compound, symmetry, system, functional, remark, result
H adatom on Co/Si-terminated CoSi(100) with 3.4 CH2CHCH2 per nm² preadsorbed, -, slab cell with a surface area of 1.17 nm², optB88-vdW//rev-vdW-DF2, the same calculation in rev-vdW-DF2 missed its lab check on clean surfaces, formation energy (against H2(g)) -0.12 eV; change in adsorption energy from the clean surface (positive if weaker) 0.08 eV
Ru substituting for one Ti atom at a depth of 5.1 Å in Si/Ti-terminated TiSi(210), -, b < c < a setting, RPBE on rescaled rev-vdW-DF2 geometries, the same calculation in rev-vdW-DF2 missed its lab check on pure metals, "substitution energy (Ru taken from solid Ru, Ti returned to solid Ti) 1.25 eV"
o-HfO2, No. 29, "scandium–carbon defect pair (ScHf–CO), charge 0, spin 1/2, on the O site with 3 Hf at a mean 2.10 Å, about C1 symmetry, nucleus: Hf with 6 O at 2.09 to 2.36 Å and 1 C at 2.21 Å, 2.21 Å from the atom with the most spin", DFT-HSE06, this charge is never the stable one; the electron may be partly the host's own, net spin on the atom (in its Voronoi cell) 0.044 electrons; net s spin on the atom (in its PAW sphere) 0.001 electrons; net p spin on the atom (in its PAW sphere) 0.003 electrons; net d spin on the atom (in its PAW sphere) 0.031 electrons
4H-SiC, -, "scandium–fluorine defect pair (ScSi–FC), lowest formation energy configuration for each q", DFT-HSE06, not checked against measurements, lowest principal value of the elastic dipole (positive if it expands the crystal) (charge 0) 3.1 eV; middle principal value of the elastic dipole (positive if it expands the crystal) (charge 0) 13.3 eV; highest principal value of the elastic dipole (positive if it expands the crystal) (charge 0) 37.4 eV
amorphous HfO2 on amorphous In2O3, -, O atom (bonded to 3 In at 2.06 to 2.28 Å; 3.4 Å from the defect's centre; 5.4 Å into the amorphous In2O3 from the interface) at Al on In's site with added H (charge +1; 3.5 Å into the amorphous In2O3 from the interface) in a stack, PBEsol ΔSCF on HSE06 geometries, atoms' shifts narrowly missed their lab check; one small model of the interface; includes a wider rearrangement of the stack, core-level O 1s binding-energy shift (relative to the same atom without the defect) 0.32 eV; initial-state part of the O 1s shift (relative to the same atom without the defect) 0.36 eV; final-state (screening) part of the O 1s shift (relative to the same atom without the defect) -0.04 eV
HfZrO4, Pc, "C on O's site next to interstitial H, on the O site with 2 Hf + 1 Zr neighbours at a mean 2.11 Å, net spin 1 μB at charge 0 and 0 μB at charge -1, in a metastable form at charge -1", DFT-HSE06, one charge is never the lowest (negative U), mass-weighted displacement ΔQ between the charge states (0/-1) 2.68 amu^½ Å; largest displacement of an atom between the charge states (0/-1) 0.38 Å
Mo(110)/w-Al0.67Sc0.33N(0001)/Mo(110) capacitor in short circuit, -, "8 cation planes thick, ordered alloy with zigzag chains of the rarer cation, bcc Mo strained to fit the film, abrupt single-domain model, with 1/3 N added for each outermost cation at its top interface, polarized away from the top interface", PBEsol on r2SCAN+rVV10 geometries, not checked against measurements; an electrode reconstructed, shift of the top interface's electron barrier from the stoichiometric interface's 0.10 eV
"oxidative attack of aqueous H2O2, together with HCl, on the Si–Ge bond of the SiGe model cluster SiH(GeH3)(OH)-GeH3", -, stepwise oxidation by 1 molar preassociated etchant with 3 added explicit waters, LC-ωPBE-D3(BJ)/SMD//B3LYP-D4, this method missed its lab check; ωB97M-V's barriers for Ge and SiGe are far above those from measured etch rates, "Gibbs energy barrier at 25 °C (largest rise from the reactants or any minimum reached first) 111.6 kJ/mol; log10 of the Eyring rate per bond in s⁻¹ (25 °C, 1 mol/L of preassociated etchant) -6.8"
clean m-ZrO2(-111), -, "C atom (bonded to 2 H, C and S) of intact adsorbed BuSH, surface coverage 0.75 nm⁻²", r2SCAN+rVV10, "at best metastable, as a reacted form is lower", shortest bond length C-H 1.09 Å; longest bond length C-H 1.10 Å; bond length C-C 1.52 Å; bond length C-S 1.82 Å; height above the adsorbate-free surface's top heavy atom 2.0 Å
"hydroxylated (001) surface of anatase TiO2, bearing 4.7 terminal OH groups per square nanometre", -, "reaction O-H* + TiCp(OMe)3 → O-Ti(C5H5)(OMe)2* + MeOH (first ligand exchange), in-plane supercell area 1.28 nm²", r2SCAN+rVV10, -, zero-point correction to the activation barrier (from the adsorbed state) -0.12 eV; zero-point correction to the transition-state energy (relative to the separated reactants) -0.08 eV; zero-point correction to the adsorption energy before reaction 0.04 eV; zero-point correction to the reaction energy (from the separated reactants to the separated products) -0.02 eV
reaction HI* → H* + I* on Si-terminated MnP-type RhSi(011) (axes b < a < c) precovered with 8.8 I per nm², -, slab cell with a surface area of 1.58 nm², RPBE//rev-vdW-DF2, "not checked against measurements; the layer rearranges into a higher form than its reference, and a lower one may exist", reaction energy (each species adsorbed separately) 0.86 eV
wurtzite AlN, -, "titanium–carbon defect pair (TiAl–CN), charge -1, spin 1/2, about Cs symmetry, nucleus: Al with 4 N at 1.85 to 1.91 Å, 3.14 Å from the atom with the most spin, mean of 2 alike", r2SCAN on HSE06 geometries, -, quadrupole coupling eQVzz/h of ²⁷Al -3.65 MHz; net spin on the atom (in its Voronoi cell) 0.012 electrons
Mo2C, No. 60, "sulfur interstitial (S(i)), energetically most favorable site, S supplied by H2S precursor, H2 given off", RPBE on rescaled r2SCAN geometries, "not checked against measurements; the lowest interstitial has a host atom off its site, which may take a high barrier to reach; in the undisturbed crystal it would dissolve less, bind to vacancies more strongly and perhaps move faster", solution energy (without zero-point energy) 3.41 eV; solution energy (with zero-point energy from r2SCAN) 3.35 eV
ferroelectric orthorhombic (Pca2_1) Hf0.5Zr0.5O2 with 1.56% uncompensated oxygen vacancies (per O site), -, "on a (111) polar-phase template at -2% epitaxial strain, in its own energetically favored orientation, one Hf16Zr16O63 quasirandom configuration", r2SCAN+rVV10, not checked against measurements, calculated band gap (counting any defect levels) 1.73 eV
H2O2/F⁻-mediated oxidation of the Ge-Ge bond of GeH(OH)2-GeH3 (cluster model for Ge) in water, -, stepwise oxidation by 1 molar preassociated etchant with 3 added explicit waters, ωB97M-V/SMD//B3LYP-D4, this method missed its lab check; ωB97M-V's barriers for Ge and SiGe are far above those from measured etch rates, "Gibbs energy barrier at 25 °C (largest rise from the reactants or any minimum reached first) 128.4 kJ/mol; log10 of the Eyring rate per bond in s⁻¹ (25 °C, 1 mol/L of preassociated etchant) -9.7"
Al2O3 on arsenic-terminated (001) In0.5Ga0.5As, -, "Al atom (bonded to 5 O at 1.84 to 2.12 Å and 1 As at 2.73 Å; bonded to the added O; 1.4 Å into the amorphous Al2O3 from the interface) at an As dangling bond (backed by one Al, one Ga and one In) with added OH (charge -1; spin moment 1 μB; 0.1 Å into the In0.5Ga0.5As from the interface) in a stack", r2SCAN ΔSCF on HSE06 geometries, atoms' shifts narrowly missed their lab check; one small model of the interface; the alloy is an ordered stand-in; the mean of any spin-split line; the passivant doesn't stay bonded at the defect; the defect has rebonded away from its first site; the frozen core made Al's shifts 12% off in test molecules, core-level Al 2p binding-energy shift (relative to the same atom without the defect) -0.47 eV
interstitial hydrogen in amorphous tin zinc oxide (Sn:Zn = 1:2), -, "sample #5, 154 atoms", DD-PBE0 + transition-state theory with r2SCAN prefactors, "a learned potential made the glass; the activation energy is too high, to judge by measurements on In-Ga-Zn oxides", "log10 of the defect's diffusivity in cm²/s (charge +1, at 100 °C) -15.6; log10 of the defect's diffusivity in cm²/s (charge +1, at 200 °C) -12.6; log10 of the defect's diffusivity in cm²/s (charge +1, at 300 °C) -10.6; log10 of the defect's diffusivity in cm²/s (charge +1, at 400 °C) -9.2"
clean Si(001)-2×1, -, "band of the scissor of SiH2 bonded to Si (mixed with the scissor of SiH2 bonded to Ge and Si; one mode per cell) at the reacting site after the step Si2H6(g) → Si2H5* + H* (at the two atoms of one dimer (bare Si and bare Ge)), 2.4 nm² cell", DFT-PBEsol, not checked against measurements; the product may have lower forms, "infrared intensity (per cell, field normal to the surface) 0.9 km/mol"
wurtzite AlN with 8.33% Ca and 8.33% Ti on the cation sublattice, -, "film orientation (0001), biaxial strain -2%, one Al40Ca4Ti4N48 SQS, switching path: uniform, via layered hexagonal", DFT-r2SCAN, not checked against measurements, "switching barrier 528.4 meV per formula unit; energy of the reversed state relative to the start, with the dopants left in place 14.5 meV per formula unit; spontaneous polarization (half the charge switched along c) 136.5 μC/cm²"
W(s) formation from W(CH3)6(g) and 3 HCHO(g) with 3 CO(g) and 6 CH4(g) as by-products, -, -, CCSD(T) with measured sublimation enthalpies, -, reaction enthalpy at 298 K -7.44 eV
the reaction SiH3Br* → SiH2Br* + H* on Si-terminated ZrSi2(021) (axes c < a < b), -, -, rev-vdW-DF2, -, Si-H distance in the transition state (breaking bond) 1.66 Å; magnitude of the transition state's imaginary frequency (rigid slab) 151 cm-1; net Bader charge on the adsorbate in the transition state -0.29 e; zero-point correction to the forward barrier -0.05 eV
bare β-Ga2O3(010), -, "surface O atom (bonded to 2 Ga, and to Si of the adsorbate; 0.1 Å above the adsorbate-free surface's top heavy atom) beside reacted SiCl4 (split into Cl2Si (on O) and 2 × Cl (on Ga)), coverage 0.73 per nm²", PBEsol ΔSCF on r2SCAN+rVV10 geometries, "its lab check passed, but had no case like this; the surface is metastable, as it has a lower form; other products may be lower", "core-level O 1s binding energy (from the vacuum level of the adsorbate-free surface, calibrated to one measured line) 537.93 eV; core-level O 1s binding-energy shift (relative to the substrate's own line) 1.50 eV"
zinc-blende GaP, F-43m, "Si on Ga's site next to a vacancy of Ga, charge -2, Cs symmetry, local vibrational mode: the 3rd highest of 4", HSE06 at r2SCAN's lattice, -, "harmonic wavenumber (64-site cell, one k-point) 440 cm-1"
a-InGaZnO (In:Ga:Zn = 10:1:1), -, "O atom (bonded to 3 In and 1 Ga; 3.21 Å from the defect) at an O vacancy (charge +2; the missing O was bonded to 2 In and 1 Ga; nearest metals Ga at 2.1 Å, In at 2.4 Å, In at 2.4 Å, Zn at 2.9 Å and In at 3.5 Å)", DFT-r2SCAN, such values missed their lab check; a learned potential made the glass, quadrupole coupling C_Q of ¹⁷O -4.01 MHz; field-gradient asymmetry η 0.25